Task: estimate the RPBE//rev-vdW-DF2 result for the dissociation of adsorbed COOH into adsorbed CO and adsorbed OH on the Ru/Si-terminated (110) surface of CsCl-type RuSi.
Answer: transition-state energy relative to the adsorbed reactant 0.36 eV

Task: estimate the rev-vdW-DF2 result for the reaction AlH(iPr-amd)* → Al(iPr-amd)* + H* on Al/Co-terminated CoAl(110) (iPr-amd: N,N'-diisopropylacetamidinate) (remark: this method missed its lab check; the program warned about an electronic state).
Answer: transition-state energy relative to the adsorbed reactant 0.05 eV

Q: What does ωB97M-V//ωB97X-D3(BJ) give for the gas-phase dissociation InMe2(hfac)⁻ → InMe2 + hfac⁻ (hfac: hexafluoroacetylacetonato) (remark: not checked against measurements)?
A: The dissociation energy (T = 0 K) is 2.17 eV.

Task: estimate the harmonic transition-state theory on r2SCAN+rVV10//rev-vdW-DF2 result for the reaction H2* → 2 H* on Rh(111) precovered with 3.0 CH2CHCH2 per nm² (1.01 nm² cell) (remark: the same calculation in rev-vdW-DF2 missed its lab check on clean surfaces' barriers; the slab's lower magnetic state isn't used).
Answer: 300 °C reverse rate constant per site at unit coverages, log10(k/s⁻¹) 7.1 and log10 γ (reaction probability per gas-phase collision with the surface, no blocking by the layer, 300 °C) 0.0

Q: What does detailed balance with unit sticking on RPBE//rev-vdW-DF2 give for AlCl adsorbed on Ir(111) (remark: the same calculation in rev-vdW-DF2 missed its lab check on binding energies)?
A: The base-10 logarithm of the desorption rate constant in s⁻¹ at 200 °C is -16.4, the base-10 logarithm of the desorption rate constant in s⁻¹ at 300 °C is -10.9 and the base-10 logarithm of the desorption rate constant in s⁻¹ at 400 °C is -6.9.

Q: What does B2GP-PLYP-D3(BJ)//ωB97X-D3(BJ) give for the gas-phase dissociative ionization e⁻ + SiEt(OMe) → SiEt⁺ + OCH3 + 2 e⁻ (remark: not checked against measurements)?
A: The thermochemical onset at 0 K is 11.45 eV.

Task: estimate the DFT (PBEsol) result for tetragonal (P42/nmc) ZrO2 with Sr on 3.12% of the cation sites and Mo on 3.12% of the cation sites (stress-free, one quasi-random Zr30SrMoO64 cell) (remark: not checked against measurements).
Answer: min(a_pc, b_pc, c_pc) 5.085 Å, b_pc (a_pc ≤ b_pc ≤ c_pc) 5.097 Å and longest pseudocubic lattice parameter 5.192 Å

Q: What does r2SCAN-D4/SMD//B3LYP-D4 give for the aqueous cleavage of the Ge-O bond of GeH2(GeH3)-OH (a cluster model of germanium) by HF (3 further explicit waters, etchant at 1 mol/L, associative path) (remark: this method missed its lab check)?
A: The Gibbs free energy barrier at 25 °C (largest rise from the reactants or any preceding minimum) is 53.7 kJ/mol and the log10 of the per-bond transition state theory rate in s⁻¹ at 25 °C in 1 M etchant is 3.4.

Task: estimate the r2SCAN with semicore states result for an O atom (bonded to 4 In at 2.13 to 2.34 Å) in amorphous In-Ga-Zn-O (In:Ga:Zn = 2:2:1) (defect-free, quenched sample 7) (remark: such values missed their lab check; a learned potential made the glass).
Answer: nuclear quadrupole coupling constant C_Q of ¹⁷O -2.65 MHz

Q: What does rev-vdW-DF2 give for CO adsorbed on Al/Ni-terminated NiAl(110) precovered with 8.5 CO per nm² (0.94 nm² cell)?
A: The shortest C-Al distance (adsorbate C, surface Al) is 2.03 Å and the carbon–oxygen bond length in the adsorbate is 1.15 Å.

Task: estimate the r2SCAN ΔSCF on r2SCAN+rVV10 geometries result for a Ru atom (in C8H10O2Ru; bonded to 6 C, and to 2 Ru of the surface) of the adsorbed product of the step Ru(dmbd)(CO)3 → Ru(dmbd)(CO)2* + CO* (dmbd = 2,3-dimethylbutadiene) on Ru(0001)-p(2×2)-O (θ = 1/4, hcp sites) (coverage 0.99 per nm²) (remark: not checked against measurements; the product may have lower forms; less sure for a transition metal in a compound).
Answer: core-level Ru 3d5/2 binding-energy shift (relative to Ru bonded to 7 C in gaseous Ru(dmbd)(CO)3, after adding the adsorbate-free surface's work function) -2.11 eV, initial-state part of the Ru 3d5/2 shift (relative to Ru bonded to 7 C in gaseous Ru(dmbd)(CO)3, after adding the adsorbate-free surface's work function) 0.31 eV and final-state (screening) part of the Ru 3d5/2 shift (relative to Ru bonded to 7 C in gaseous Ru(dmbd)(CO)3, after adding the adsorbate-free surface's work function) -2.42 eV

Task: estimate the RPBE//r2SCAN+rVV10 result for the reaction OH(surface) + 1/2 F2(g) → F(surface) + 1/2 O2(g) + 1/2 H2(g) on restructured amorphous Al2O3 bearing OH groups, of which 1.8 per nm² have been replaced with fluorine (1.11 nm² cell) (remark: not checked against measurements; one patch of a glass that a learned potential made).
Answer: coverage-averaged reaction energy, 0 → this coverage -0.91 eV

Q: What does LAK ΔSCF on r2SCAN geometries give for an O atom (neighbours In at 2.06 Å (which has 4 O), In at 2.06 Å (4 O), In at 2.39 Å (6 O); 3.32 Å from the defect) at interstitial H (charge -1; as H on metal; nearest metals Ga at 1.8 Å, In at 1.8 Å, In at 2.9 Å, Ga at 3.0 Å and Ga at 3.3 Å) in amorphous oxide of In and Ga in the atomic ratio 2:1 (remark: not checked against measurements; a learned potential made the glass; usually not the lowest form at this charge; without the cell's charged background, about 0.2 eV higher per unit of positive charge)?
A: The core-electron binding energy shift ΔCEBE of O 1s from the O mean in the defect-free film is -0.51 eV.

Q: What does HSE06-D3(BJ)//r2SCAN+rVV10 give for the reaction O-Zr(NMe2)3* + H2O → O-Zr(NMe2)2(OH)* + HNMe2 (co-reactant's ligand exchange; following O-H* + Zr(NMe2)4 → O-Zr(NMe2)3* + HNMe2; the grafted Zr is bonded to one O and one OH of the surface) on α-cristobalite SiO2(101) terminated by 4.9 non-geminal single silanol groups per nm² (1.63 nm² cell) (remark: not checked against measurements; other bonds change too; the starting surface has a lower form)?
A: The energy change on going from the separated reactants to the separated products is -1.35 eV and the E(adsorbed products) − E(separated reactants), before desorption is -1.36 eV.

Task: estimate the DFT (PBEsol) result for interstitial B at the Σ3 (111)[1-10] symmetric tilt grain boundary in fluorite NiSi2 (one solute atom per 0.88 nm²) (remark: not checked against measurements).
Answer: change in ideal work of separation per segregant atom, Rice-Wang thermodynamic model, segregant at its most favourable site on either fracture surface (negative if embrittling) 1.41 eV

Q: What does r2SCAN-D4//ωB97X-D3(BJ) give for gaseous ReI2 (name: rhenium diiodide) (remark: not checked against measurements; probably a little low, as the bonds to iodine come out too short)?
A: The vertical electron affinity (VEA) is 2.00 eV and the vertical detachment energy (VDE) of the anion is 2.02 eV.

Task: estimate the transition-state theory on rev-vdW-DF2//r2SCAN+rVV10 result for the reaction O-H* + Ru(EtCp)2 → O-Ru(EtCp)* + EtCpH (Ru(EtCp)2 = bis(ethylcyclopentadienyl)ruthenium) on amorphous HfO2 with 6.7 OH per nm² (1.19 nm² cell, gas at 10 Pa) (remark: this method missed its lab check on sticking probabilities; crowded by its periodic images; one patch of a glass that a learned potential made).
Answer: log10 of the net rate per site in s⁻¹ at 150 °C, for this reaction in the absence of competing ones -12.7, log10 of the net rate per site in s⁻¹ at 250 °C, for this reaction in the absence of competing ones -10.2, log10 of the net rate per site in s⁻¹ at 350 °C, for this reaction in the absence of competing ones -8.8 and log10 of the net rate per site in s⁻¹ at 450 °C, for this reaction in the absence of competing ones -7.8

Task: estimate the r2SCAN with HSE06 band edges + a hydrogenic model with r2SCAN's band mass result for a H_O center in cubic SrTiO3 (Pm-3m) (remark: the host's gap is unsure; this method missed its lab check).
Answer: (1+/0) level relative to the valence band maximum 3.33 eV and (1+/0) level's depth below the conduction band minimum 0.00 eV

Q: What does r2SCAN molecular dynamics give for one impact of a neutral 25 eV Ar atom on uncovered Mo(110) substrate (incident along the normal, on a line that passes 1.56 Å from Mo at the top and 1.68 Å from Mo at the top, slab at 0 K) (remark: not checked against measurements; one trajectory, not a mean)?
A: The kinetic energy of the scattered Ar is 2.20 eV, the percentage of initial kinetic energy retained by the reflected argon is 8.8 %, the off-normal exit angle of the reflected Ar projectile is 2 ° and the angle between the incident and final velocities of the scattered Ar is 178 °.

Task: estimate the DFT-LDA result for polar orthorhombic (Pca21) Hf0.5Zr0.5O2 with Y on 6.25% of the cation sites and compensating vacancies on 1.56% of the O sites (clamped to the polar phase's (001) plane at +3% biaxial strain, in its own lowest orientation, one quasi-random Hf15Zr15Y2O63 cell) (remark: not checked against measurements).
Answer: min(a_pc, b_pc, c_pc) 4.911 Å, b_pc (a_pc ≤ b_pc ≤ c_pc) 5.163 Å and longest pseudocubic lattice parameter 5.363 Å

Task: estimate the LAK on r2SCAN geometries result for an In atom (bonded to 4 O; 3.08 Å from the defect) at an O vacancy holding one H (charge +1; as H on metal; the missing O was bonded to 3 In; nearest metals In at 2.0 Å, In at 2.3 Å, In at 2.4 Å, In at 3.1 Å and In at 3.6 Å) in amorphous In-Ga-Zn-O (In:Ga:Zn = 10:1:1) (remark: such values missed their lab check, which had only other elements; a learned potential made the glass).
Answer: nuclear quadrupole interaction constant C_Q(¹¹⁵In) 163 MHz

Task: estimate the rev-vdW-DF2 result for the reaction H2* + F* → HF* + H* on Mo/N-terminated β-Mo2N(001) (remark: this method missed its lab check).
Answer: activation barrier with respect to the separately adsorbed reactants 1.18 eV

Task: estimate the optB88-vdW//r2SCAN+rVV10 result for the reaction N-H* + MoO2Cl2 → N-MoO2Cl* + HCl at a full inhibitor layer of butylamine (bound by BuNH2 → C4H11N*; 1.7 per nm²) on amorphous Si3N4 with 4.3 NH2 and 4.3 NH per nm² (1.16 nm² cell) (remark: not checked against measurements; its edge-sharing tetrahedra may be unusually reactive; one patch of a glass that a learned potential made; the separated products may be too high; the slab has a lower form).
Answer: ΔE_r for non-interacting reactants going to non-interacting products -0.30 eV

Q: What does rev-vdW-DF2 give for CCHCO* → CHC* + CO* on Co(0001) (remark: this method missed its lab check)?
A: The transition-state energy relative to the adsorbed reactant is 0.52 eV.